With hybrid DFT (HSE06), we obtain for Nb_Hf-S_O in m-hafnia (charge -1, spin 1, on the O site with 3 Hf at a mean 2.08 Å, about C1 symmetry, nucleus: Nb with 6 O at 2.16 to 2.25 Å and 1 S at 2.34 Å, part of the defect and with the most spin) a net spin on the atom (in its Voronoi cell) of 1.444 electrons, a net s spin on the atom (in its PAW sphere) of 0.010 electrons, a net p spin on the atom (in its PAW sphere) of 0.014 electrons and a net d spin on the atom (in its PAW sphere) of 1.367 electrons.